[HSE06 on r²SCAN geometries] gallium phosphide in F-43m, As_Ga at the Ga core of the perfect 60° dislocation, Burgers vector 1/2⟨110⟩, line along ⟨110⟩, glide plane (111), core structure: glide set, with a 5/7 ring and a single period, one defect per 15.4 Å of line (remark: the same calculation in r2SCAN missed its lab check in Si): binding energy to the dislocation (positive = attractive) at a Fermi level 0.28 eV above the VBM = 1.59 eV, binding energy to the dislocation (positive = attractive) at a Fermi level 1.51 eV above the VBM = 3.04 eV
[DFT-r2SCAN] AlN in P63mc, interstitial Li at the threading mixed (a+c) dislocation, Burgers vector 1/3⟨11-23⟩, line along [0001], glide plane (1-100), lowest core structure found, one defect per 10.0 Å of line (remark: this method missed its lab check in Si; the core shifts or is rebuilt, so it depends on the defects' spacing; may not be converged with the cell's size): binding energy to the dislocation (positive = attractive) at a Fermi level 0.9 eV above the VBM = 1.29 eV, binding energy to the dislocation (positive = attractive) at a Fermi level 3.58 eV above the VBM = 4.17 eV
[DFT-r2SCAN] indium phosphide in F-43m, In-site Fe at the 90° P-core Shockley partial, Burgers vector 1/6⟨112⟩, line along ⟨110⟩, glide plane (111), core structure: glide set, with the double-period reconstruction, one defect per 16.7 Å of line (remark: this method missed its lab check in Si): binding energy to the dislocation in charge state 0 (positive = attractive) = 0.23 eV
[dielectric-dependent r²SCAN hybrid on r²SCAN geometries] SiC in P63mc, S on C's site at the C core of the basal 90° Shockley partial, 4H polytype, Burgers vector 1/3⟨1-100⟩, line along ⟨11-20⟩, glide plane (0001), core structure: glide set, with the single-period reconstruction, one defect per 12.3 Å of line (remark: the same calculation in r2SCAN missed its lab check in Si; the clean core has a lower form, which was corrected for): E_b to the dislocation (E_b > 0 attractive), E_F at midgap, q_core = +1, q_bulk = +2 = 1.79 eV
[DFT-PBEsol] titanium in P6_3/mmc, molybdenum on the titanium site at the prism-plane a-type edge dislocation, Burgers vector b = 1/3⟨11-20⟩, dislocation line ∥ [0001], glide plane (1-100), defect spacing along the line 9.2 Å (remark: the same calculation in r2SCAN missed its lab check in other metals): dislocation binding energy E_b (E_b > 0 means attraction) = 0.80 eV
[DFT-r2SCAN] gallium arsenide in F-43m, Be_i at the 30° As-core Shockley partial, Burgers vector 1/6⟨112⟩, line along ⟨110⟩, glide plane (111), core structure: glide set, with its core atoms paired along the line, one defect per 16.0 Å of line (remark: this method missed its lab check in Si): E_b to the dislocation (E_b > 0 attractive), E_F at midgap, q_core = 0, q_bulk = +2 = 1.97 eV, binding energy to the dislocation in charge state 0 (positive = attractive) = 2.12 eV
[HSE06 on r²SCAN geometries] GaSb in F-43m, Si on Ga's site at the Sb core of the 90° Shockley partial, Burgers vector 1/6⟨112⟩, line along ⟨110⟩, glide plane (111), core structure: glide set, with the double-period reconstruction, one defect per 17.3 Å of line (remark: the same calculation in r2SCAN missed its lab check in Si; the core shifts or is rebuilt, so it depends on the defects' spacing; includes the potential of a charged line, which depends on the cell; an electronic state is unsure): E_b to the dislocation (E_b > 0 attractive), E_F at midgap, q_core = -1, q_bulk = +1 = 0.28 eV, binding energy to the dislocation in charge state +1 (positive = attractive) = 0.04 eV
[HSE06 on r²SCAN geometries] silicon in Fd-3m, Au_i at the core of the undissociated screw dislocation, Burgers vector 1/2⟨110⟩, line along ⟨110⟩, core structure: glide set, reconstructed with a double period, one defect per 15.4 Å of line (remark: the same calculation in r2SCAN missed its lab check): binding energy to the dislocation (positive = attractive) at a Fermi level 0.22 eV above the VBM = 2.11 eV, binding energy to the dislocation (positive = attractive) at a Fermi level 0.95 eV above the VBM = 2.60 eV
[DFT-r2SCAN] ZnTe in F-43m, Cd on Zn's site at the Te core of the 30° Shockley partial, Burgers vector 1/6⟨112⟩, line along ⟨110⟩, glide plane (111), lowest core structure found, one defect per 17.3 Å of line (remark: this method missed its lab check in Si): binding energy to the dislocation in charge state 0 (positive = attractive) = 0.19 eV
[HSE06 on r²SCAN geometries] carbon in Fd-3m, substitutional O on the C site at the Lomer dislocation core, Burgers vector 1/2⟨110⟩, line along ⟨110⟩, glide plane (001), core structure: 5/7 ring, one defect per 10.1 Å of line (remark: the same calculation in r2SCAN missed its lab check in Si; the crystal between the cell's cores is strongly sheared): binding energy to the dislocation (positive = attractive) at a Fermi level 0.03 eV above the VBM = 3.10 eV, binding energy to the dislocation (positive = attractive) at a Fermi level 4.49 eV above the VBM = 5.64 eV
[HSE06 on r²SCAN geometries] boron nitride in F-43m, Mg_i at the core of the undissociated screw dislocation, Burgers vector 1/2⟨110⟩, line along ⟨110⟩, lowest-energy core found, one defect per 10.2 Å of dislocation line (remark: the same calculation in r2SCAN missed its lab check in Si): binding energy to the dislocation (positive = attractive) at a Fermi level 1.71 eV above the VBM = 5.88 eV, binding energy to the dislocation (positive = attractive) at a Fermi level 4.51 eV above the VBM = 9.07 eV
[HSE06 on r²SCAN geometries] germanium in Fd-3m, interstitial iron atom at a 30° Shockley partial dislocation, Burgers vector 1/6⟨112⟩, line along ⟨110⟩, glide plane (111), core structure: glide set, with its core atoms paired along the line, one defect per 16.1 Å of line (remark: the same calculation in r2SCAN missed its lab check in Si; an electronic state is unsure): E_b to the dislocation (E_b > 0 attractive), E_F at midgap, q_core = -1, q_bulk = +1 = 0.36 eV, binding energy to the dislocation in charge state 0 (positive = attractive) = 0.72 eV
[HSE06 on r²SCAN geometries] aluminum arsenide in F-43m, As-site S at the 30° Al-core Shockley partial, Burgers vector 1/6⟨112⟩, line along ⟨110⟩, glide plane (111), core structure: glide set, with its core atoms paired along the line, one defect per 16.1 Å of line (remark: the same calculation in r2SCAN missed its lab check in Si; includes the potential of a charged line, which depends on the cell): binding energy to the dislocation (positive = attractive) at a Fermi level 0.86 eV above the VBM = 0.54 eV, binding energy to the dislocation (positive = attractive) at a Fermi level 1.83 eV above the VBM = 0.54 eV
[r²SCAN on PBEsol geometries] niobium in Im-3m, Nb-site P impurity at the edge dislocation (b = 1/2⟨111⟩), slip vector 1/2⟨111⟩ on (110), line sense along ⟨112⟩, one defect per 8.0 Å of dislocation length (remark: this method missed its lab check in other metals): dislocation binding energy E_b (E_b > 0 means attraction) = 1.17 eV
[HSE06 on r²SCAN geometries] gallium nitride in P6_3mc, Be interstitial at a threading edge dislocation, Burgers vector 1/3⟨11-20⟩, line along [0001], glide plane (1-100), core structure: 5/7 ring, one defect per 10.4 Å of line (remark: the same calculation in r2SCAN missed its lab check in Si): binding energy to the dislocation (positive = attractive) at a Fermi level 1.6 eV above the VBM = 3.80 eV, binding energy to the dislocation (positive = attractive) at a Fermi level 2.8 eV above the VBM = 6.20 eV
[RPBE on PBEsol geometries] tantalum in Im-3m, Ta-site Re at an edge dislocation with b ∥ ⟨100⟩, b = ⟨100⟩, line direction ⟨011⟩, slip plane (011), defect spacing of 9.3 Å along the line (remark: the same calculation in r2SCAN missed its lab check): dislocation binding energy E_b (E_b > 0 means attraction) = 0.38 eV
[r²SCAN on PBEsol geometries] tungsten in Im-3m, W-site Ge at an edge dislocation with b ∥ ⟨100⟩, b = ⟨100⟩, line direction ⟨011⟩, slip plane (011), defect spacing of 8.9 Å along the line (remark: this method missed its lab check): dislocation binding energy E_b (E_b > 0 means attraction) = 2.23 eV
[DFT-r2SCAN] aluminum phosphide in F-43m, Mg_Al at the Al core of the 30° Shockley partial dislocation, Burgers vector 1/6⟨112⟩, line along ⟨110⟩, glide plane (111), core structure: glide set, with its core atoms paired along the line, one defect per 15.5 Å of line (remark: this method missed its lab check in Si; includes the potential of a charged line, which depends on the cell): binding energy of the defect to the dislocation, positive for attraction, Fermi level 55% of the way from VBM to CBM, charge state +1 at the core vs -1 in the bulk = 0.94 eV, binding energy to the dislocation in charge state -1 (positive = attractive) = 0.18 eV
[HSE06 on r²SCAN geometries] zinc oxide in P6_3mc, Cd replacing Zn at a screw-type threading dislocation with a c-type Burgers vector, b = [0001], line direction [0001], lowest-energy core found, one defect every 10.4 Å along the line (remark: the same calculation in r2SCAN missed its lab check in Si): binding energy to the dislocation in charge state 0 (positive = attractive) = 1.14 eV
[RPBE on PBEsol geometries] molybdenum in Im-3m, Mo interstitial at a ⟨100⟩ edge dislocation, b = ⟨100⟩, line direction ⟨011⟩, slip plane (011), defect spacing of 8.9 Å along the line (remark: the same calculation in r2SCAN missed its lab check in other metals; may not be converged with the cell's size): dislocation binding energy E_b (E_b > 0 means attraction) = 7.78 eV
[DFT-PBEsol] gold in Fm-3m, H_i at the 1/2⟨110⟩ 60° dislocation, slip vector 1/2⟨110⟩ on (111), line sense along ⟨110⟩, one defect per 8.7 Å of dislocation length (remark: the same calculation in r2SCAN missed its lab check in other metals): dislocation binding energy E_b (E_b > 0 means attraction) = 0.19 eV
[DFT-r2SCAN] cadmium telluride in F-43m, Na_i at the 30° Te-core Shockley partial, b = 1/6⟨112⟩, ξ ∥ ⟨110⟩, slip plane (111), lowest-energy core configuration found, one defect every 18.5 Å along the line (remark: this method missed its lab check in Si; includes the potential of a charged line, which depends on the cell): binding energy to the dislocation (positive = attractive) at a Fermi level 0.51 eV above the VBM = 0.79 eV, binding energy to the dislocation (positive = attractive) at a Fermi level 1.12 eV above the VBM = 0.79 eV